Simulation summary

crystal & symmetry & system & method & remark & result \\
\hline
HF$_{2}$⁻-mediated Mo–O bond breaking with NH$_{4}$⁺ participation in the MoO$_{3}$ model compound MoO$_{2}$(OH)-OMoO$_{2}$OH in water & - & 3 further explicit waters, etchant at 1 mol/L, its parts already together, a path on which the metal first binds the new group & ωB97M-V/SMD//B3LYP-D4 & this method missed its lab check; a lower path may exist; the metal has fewer neighbors than in many solids, so may react far more easily than its film; the metal may hold too few waters; ωB97M-V's barriers on metals are below measured ones; forms with a further bridge, which can be much lower, were left out & gas-phase electronic part of the Gibbs energy barrier at 25 °C 89.3 kJ/mol; continuum solvation part of the Gibbs energy barrier at 25 °C -28.4 kJ/mol; zero-point part of the Gibbs energy barrier at 25 °C -17.4 kJ/mol; thermal enthalpy part of the Gibbs energy barrier at 25 °C -1.1 kJ/mol; entropic (-TΔS) part of the Gibbs energy barrier at 25 °C -0.2 kJ/mol \\
2H-AlN & - & Cr in an interstitial position, charge +3, 3 unpaired electrons, no free-carrier scattering, 1e20 defects/cm³ & HSE06 (partly with r2SCAN force constants) + T-matrix and Boltzmann transport & the same calculation in r2SCAN missed its lab check on dopants that give free carriers; the defect's scattering is probably a little low; leaves out scattering by the defect's spin or reorientation & mean phonon-defect scattering rate from the force-constant change alone (2 THz) 0.49 ns⁻¹; mean phonon-defect scattering rate from the force-constant change alone (3 THz) 3.4 ns⁻¹; mean phonon-defect scattering rate from the force-constant change alone (4 THz) 21 ns⁻¹; mean phonon-defect scattering rate from the force-constant change alone (6 THz) 100 ns⁻¹; mean phonon-defect scattering rate from the force-constant change alone (8 THz) 160 ns⁻¹; mean phonon-defect scattering rate from the force-constant change alone (12 THz) 240 ns⁻¹ \\
amorphous phase of In-Ga-Zn-O with 1:2:1 cation stoichiometry & - & O atom (bonded to 1 In, 2 Ga and 1 Zn; 3.14 Å from the defect) at interstitial H (charge -1; as a hydroxyl; nearest metals Zn at 2.2 Å, Ga at 2.2 Å, In at 2.7 Å, Zn at 2.8 Å and Ga at 3.1 Å) & HSE06 on r2SCAN geometries & such values missed their lab check; a learned potential made the glass; metals trap two of the electrons, and in HSE06 such forms are almost never as stable as charge +1 & quadrupole coupling C_Q of ¹⁷O 2.41 MHz \\
low-cristobalite SiO$_{2}$(101) (single-silanol coverage: 4.9 nm⁻²) & - & band of the O-H stretch of weakly hydrogen-bonded OH bonded to Si (the lower in wavenumber of 2 such; one mode per cell) at the reacting site before the step O-H* + Ru(EtCp)(dmpd) → O-Ru(dmpd)* + EtCpH (dmpd = 2,4-dimethylpentadienyl), 1.6 nm² cell & DFT (PBEsol) & not checked against measurements & infrared intensity (per cell, field normal to the surface) 15 km/mol \\
Ge on Ga's site with added H near the interface of Si3N4 on the polar faces of GaN & - & 3.2 Å into the GaN from interface 1, the Ga face, (0001), of GaN against Si3N4 & HISS & one site in one model; the passivant doesn't stay bonded at the defect; not checked against measurements & binding energy (positive if bound) relative to a free H atom (Fermi level at the VBM of GaN) 3.68 eV; binding energy (positive if bound) relative to a free H atom (Fermi level at mid-gap of GaN) 1.65 eV \\
NbAl3 & I4/mmm & Pd migration by the vacancy mechanism, on Al's site, paired with a vacancy of Al & r2SCAN meta-GGA & this method missed its lab check & activation energy of diffusion at a fixed vacancy concentration 2.18 eV \\
bare (111)-oriented Rh & - & band of the antisymmetric Rh-N stretch of N bonded to two C and two Rh (mixed with the skeletal bend at N bonded to two C and two Rh; one mode per cell) at the reacting site before the step NMe2* + H* → HNMe2 (earlier: HNMe2 dissociates at a bond to H), 1.0 nm² cell & DFT (PBEsol) & such values missed their lab check in r2SCAN+rVV10 & harmonic wavenumber 429 cm-1 \\
Cl-passivated 2×1 Si(100) surface with each dimer atom capped by a single Cl & - & recoil ejection of Si from the surface, kick along the outward normal to the Si atom, which has 4 Si-Si bonds to the surface and lies 3.15 Å below the highest atom, 1.18 nm² cell at 0 K & r2SCAN meta-GGA & - & mean length of its Si-Si bonds to the surface (before the kick) 2.36 Å \\
bare Ag(111) & - & etch step CH3F(g) → CH3 (on 2 Ag) + F (on 3 Ag) (CH3F breaking its C-F bond), 1.15 nm² cell & transition-state theory on rev-vdW-DF2//r2SCAN+rVV10 & not checked against measurements & log10 of the rate of crossing the barrier in s⁻¹ (from the gas at 1 Torr, per free site, 25 °C) -17.6; log10 of the rate of crossing the barrier in s⁻¹ (from the gas at 1 Torr, per free site, 250 °C) -8.1; log10 of the rate of crossing the barrier in s⁻¹ (from the gas at 1 Torr, per free site, 600 °C) -2.7; log10 of the rate constant of crossing the barrier in s⁻¹ (from the adsorbed state, 25 °C) -10.5; log10 of the rate constant of crossing the barrier in s⁻¹ (from the adsorbed state, 250 °C) -0.3 \\
bare (0001)-oriented Co & - & band of the bend of CH bonded to two C and Co (the 3rd highest in wavenumber of 3 such; 2 modes per cell) at the reacting site after the step aniline → NHPh* + H* (aniline dissociates at a bond to H), 0.8 nm² cell & rev-vdW-DF2 & such values missed their lab check in r2SCAN+rVV10; the product may have lower forms & harmonic wavenumber (intensity-weighted mean) 731 cm-1 \\
Zr substituting for Hf at the 180° domain wall on (010) in ferroelectric orthorhombic (Pca2_1) HfO$_{2}$ & - & with the tetragonal pattern kept and the polar layers in register, at -2% biaxial strain across the polar axis, charge 0, defect at (0, 0, 0) of the non-polar parent's cell, one defect per 52 Å² of wall, wall moving with oxygen staying in its cation tetrahedron & LDA on r2SCAN+rVV10 geometries & not checked against measurements; may be far too low, as this method favours a form midway through the step & barrier for the wall to step through the defect (easier direction) 0.033 eV; barrier for the wall to step through the defect (harder direction) 0.081 eV; barrier for the same area of wall without the defect 0.064 eV \\
interstitial H near the interface of orthorhombic Hf0.5Zr0.5O2(100) on amorphous SiO2 & - & 1.8 Å into the amorphous SiO2 from interface 1, bonded to 1 O at charge +1, bonded to 1 Si at charge -1 & TASK & one site in one model; the same calculation in HSE06 missed its lab check & transition level above valence band of orthorhombic Hf0.5Zr0.5O2 (+1/-1) 2.95 eV \\
Si vacancy near the interface in a HfO$_{2}$/SiO$_{2}$/Si$_{0.5}$Ge$_{0.5}$(001) stack, Si$_{0.5}$Ge$_{0.5}$ strained to Si & - & 7.4 Å into the Si0.5Ge0.5 from interface 1, the upper (001) face of Si0.5Ge0.5 against SiO2, at a site bonded to 4 Si & HSE06 hybrid DFT & one site in one model; shallow levels aren't counted; the defect moves or rebonds away from this site; its rebonding leaves an atom further out short of a bond & stable charge with the Fermi level at the VBM of Si0.5Ge0.5 1 e; stable charge with the Fermi level at the CBM of Si0.5Ge0.5 -2 e \\
gas-phase reaction SiH(CH$_{3}$)$_{3}$ + CH$_{3}$CH$_{2}$OH → Si(CH$_{3}$)$_{3}$(OCH$_{2}$CH$_{3}$) + H$_{2}$ & - & - & r2SCAN-D4//ωB97X-D3(BJ) & the same calculation in ωB97M-V missed its lab check on activation energies & activation enthalpy at 298 K (from separated reactants, singlet path) 126.2 kJ/mol \\
a-HfO$_{2}$ on monolayer WS$_{2}$ & - & O atom (bonded to 3 Hf at 2.02 to 2.20 Å; 2.2 Å from the defect's centre; 4.1 Å into the amorphous HfO2 from the interface) at an O vacancy (charge +2; 3.2 Å into the amorphous HfO2 from the interface) in a stack & HSE06 ΔSCF on HSE06+D3(BJ) geometries & atoms' shifts narrowly missed their lab check; one small model of the interface & core-level O 1s binding-energy shift (relative to the same atom without the defect) 0.91 eV \\
monoclinic ZrO2 & P21/c & Cr on Zr's site, charge +2, atom: O with 1 Cr at 1.67 Å and 2 Zr at 2.40 to 2.47 Å, 1.7 Å from the defect & PBEsol ΔSCF on r2SCAN geometries & such values missed their lab check; metastable, as the same atoms form a lower defect; the ground state's spin is unsure; less sure, as charge may have moved towards the hole & core-level O 1s binding-energy shift (relative to the same site in the perfect crystal) 1.44 eV; core-level O 1s binding-energy shift (relative to the mean over O's sites in the perfect crystal) 1.22 eV \\
Si(OH)$_{3}$–N(CH$_{3}$)SiH$_{3}$ + H2O (aqueous Si–N cleavage assisted by H$_{3}$PO$_{4}$, SiCN cluster model) & - & 3 further explicit waters, etchant at 1 mol/L, associative path & ωB97M-V/SMD//B3LYP-D4 & this method missed its lab check; another of the molecules may react from a side branch more easily; ωB97M-V's Si-N barriers are far below those from measured etch rates & gas-phase electronic part of the Gibbs energy barrier at 25 °C -82.3 kJ/mol; continuum solvation part of the Gibbs energy barrier at 25 °C 37.6 kJ/mol; zero-point part of the Gibbs energy barrier at 25 °C 16.4 kJ/mol; thermal enthalpy part of the Gibbs energy barrier at 25 °C -3.4 kJ/mol; entropic (-TΔS) part of the Gibbs energy barrier at 25 °C 63.3 kJ/mol \\
am-Ga$_{2}$O$_{3}$ & - & Ga atom (bonded to 5 O at 1.86 to 2.09 Å), defect-free, quenched sample 6 & LAK on r2SCAN geometries & such values missed their lab check; a learned potential made the glass & quadrupole coupling C_Q of ⁷¹Ga -25.4 MHz \\
vapor-phase oxidative addition (OA) step RhH(PF$_{3}$)$_{3}$ + SiH$_{2}$Cl$_{2}$ → RhH$_{2}$(SiHCl$_{2}$)(PF$_{3}$)$_{3}$ & - & - & collision-limit rate theory on PBE0-D3(BJ)//ωB97X-D3(BJ) & the same calculation in ωB97M-V missed its lab check on rates; no saddle was found, and the real rate may be far lower; may be far slower at low pressure & log10 of an upper bound on the rate constant in cm³ molecule⁻¹ s⁻¹ (100 °C, high-pressure limit) -9.6; log10 of an upper bound on the rate constant in cm³ molecule⁻¹ s⁻¹ (200 °C, high-pressure limit) -9.6; log10 of an upper bound on the rate constant in cm³ molecule⁻¹ s⁻¹ (300 °C, high-pressure limit) -9.5; log10 of an upper bound on the rate constant in cm³ molecule⁻¹ s⁻¹ (400 °C, high-pressure limit) -9.5 \\
amorphous phase of In-Ga-Zn-O with 1:3:2 cation stoichiometry & - & Ga atom (neighbours O at 1.88, 1.88 and 1.90 Å; nearest metal Zn at 2.98 Å; 2.13 Å from the defect) with the most spin in its sphere at an O vacancy holding one H (charge 0; as H on metal; the missing O was bonded to 2 Ga and 1 Zn; nearest metals Ga at 2.0 Å, Zn at 2.0 Å, Ga at 2.1 Å, Ga at 3.4 Å and Zn at 3.9 Å) & LAK on r2SCAN geometries & a learned potential made the glass; this form is never the stable one in HSE06 & net s spin on the atom (in its PAW sphere) 0.203 electrons; net p spin on the atom (in its PAW sphere) 0.141 electrons; net d spin on the atom (in its PAW sphere) -0.007 electrons \\
Ni at the coincidence interface of Rh(111) with bcc Ta(110) & - & substituting on the most open Rh site, one solute atom per 0.75 nm², matched at 6:5 surface cells, rotated by 19.5°, Ta strained by -0.4% and -2.4% & r2SCAN meta-GGA & not checked against measurements; an idealized interface, with no sites tried inside the Ta & segregation energy from a substitutional site in bulk Rh (negative if bound) 0.10 eV \\
amorphous Ga-Zn-O with Ga:Zn = 1:1 & - & Zn atom (neighbours O at 1.93, 1.97, 2.23 and 2.35 Å; H at 1.66 Å; nearest metal Ga at 2.76 Å; 1.66 Å from the defect) at interstitial H (charge -1; as H on metal; nearest metals Zn at 1.7 Å, Ga at 1.8 Å, Zn at 2.6 Å, Ga at 2.7 Å and Zn at 2.7 Å) & LAK ΔSCF on r2SCAN geometries & not checked against measurements; a learned potential made the glass; usually not the lowest form at this charge; without the cell's charged background, about 0.2 eV higher per unit of positive charge & core-level Zn 2p binding-energy shift (relative to its element's mean in the defect-free film) -0.12 eV \\
Ta$_{5}$N$_{6}$ & P6$_{3}$/mcm, hexagonal & Pd on the N site & RPBE on r2SCAN geometries & not checked against measurements & solution energy (against bulk Pd and N2) 3.20 eV \\
uncovered W(110) substrate & - & one impact of a neutral 25 eV H atom, incident along the normal, on a line that passes 0.87 Å from W at the top and 0.84 Å from W 2.1 Å below the top, slab at 0 K & r2SCAN molecular dynamics & one trajectory, not a mean; leaves out the loss to the electrons, which may be larger & kinetic energy of the atoms that stay (at the run's end, after 56 fs) 0.84 eV; gain in potential energy (at the run's end, after 56 fs) 1.07 eV; energy carried off by the damping that stands for the surrounding solid (at the run's end, after 56 fs) 0.01 eV \\
near-interfacial V_O in an amorphous ZrO$_{2}$/SiO$_{2}$ bilayer, both layers amorphous & - & 3.0 Å into the amorphous ZrO2 from interface 2, at a site bonded to 4 Zr & HSE06 hybrid DFT & one site in one model; shallow levels aren't counted; a lower structure may be missing & stable charge with the Fermi level at the VBM of amorphous ZrO2 2 e; stable charge with the Fermi level at the CBM of amorphous ZrO2 0.00 e \\
amorphous In-Zn-O with In:Zn = 1:2 & - & Zn atom (bonded to 4 O; 2.54 Å from the defect) at interstitial H (charge +1; as a hydroxyl; nearest metals Zn at 2.4 Å, Zn at 2.5 Å, In at 2.7 Å, In at 2.7 Å and Zn at 3.0 Å) & HSE06 on r2SCAN geometries & such values missed their lab check; a learned potential made the glass & quadrupole coupling C_Q of ⁶⁷Zn -21.3 MHz \\
gas-phase abstraction W((CH3)3CN)2(N(CH3)2)2 + CH3 → W((CH3)3CN)2(CH3NCH2)(N(CH3)2) + CH4 & - & - & transition-state theory with Eckart tunneling on ωB97M-V//ωB97X-D3(BJ) & not checked against measurements & log10 of the reaction probability per collision (100 °C, high-pressure limit) -8.6; log10 of the reaction probability per collision (200 °C, high-pressure limit) -7.9; log10 of the reaction probability per collision (300 °C, high-pressure limit) -7.3; log10 of the reaction probability per collision (400 °C, high-pressure limit) -6.9 \\
the aqueous cleavage of the Si-O bond of Si(OH)3-OSi(OH)3 (a cluster model of SiO2) by H3PO4 & - & no further explicit waters, etchant at 1 mol/L, an alternative to the lowest path found, associative path & PBE0-D3(BJ)/SMD//B3LYP-D4 & this method missed its lab check & Gibbs energy barrier at 25 °C (largest rise from the reactants or any minimum reached first) 93.1 kJ/mol \\
aqueous conversion of [WF2(OH)2(H2O)2] (distorted octahedral, triplet) to [WF2(OH)2(H2O)] (trigonal bipyramidal, triplet) & - & balanced by liquid water & LC-ωPBE-D3(BJ)/SMD//B3LYP-D4 with no outer waters & not checked against measurements & standard Gibbs energy change at 25 °C 16.0 kJ/mol \\
first TS of aqueous Si–N bond scission in the silicon nitride cluster model Si(NH$_{2}$)$_{2}$(OH)–NHSiH$_{3}$ by the F⁻ anion & - & no further explicit waters, etchant at 1 mol/L, associative path; at this point: Si-F forms & B3LYP-D4/C-PCM & - & Si-N distance (bond to the leaving group) 1.740 Å; magnitude of the imaginary frequency 170 cm-1; Si-F distance (forming bond) 2.320 Å; angle between the forming bond and the bond to the leaving group 80 degrees \\
adsorbate-free Al (111) facet & - & C atom (in C12H10Co2O6; bonded to 2 C and 2 Co) of reacted dicobalt hexacarbonyl tert-butylacetylene (rearranged), coverage 0.91 per nm² & r2SCAN ΔSCF on r2SCAN+rVV10 geometries & not checked against measurements; other products may be lower & initial-state part of the C 1s shift (relative to C bonded to 2 C and 2 Co in gaseous CCTBA, after adding the adsorbate-free surface's work function) -0.27 eV \\
amorphous phase of In-Ga-Zn-O with 3:2:1 cation stoichiometry & - & O atom (neighbours In at 2.02 Å (which has 4 O), In at 2.07 Å (5 O), In at 2.19 Å (5 O); 2.58 Å from the defect) at an O vacancy (charge +2; the missing O was bonded to 4 In; nearest metals In at 2.3 Å, In at 2.5 Å, In at 2.6 Å, In at 2.9 Å and In at 3.2 Å), 1 eV broadening, energy scale calibrated to ZnO's measured peak & r2SCAN with a full core hole & not checked against measurements; a learned potential made the glass & peak cross-section of the O K-edge absorption (1st of 3 peaks) 1.17 Mb; peak cross-section of the O K-edge absorption (2nd of 3 peaks) 0.74 Mb; peak cross-section of the O K-edge absorption (3rd of 3 peaks) 0.56 Mb \\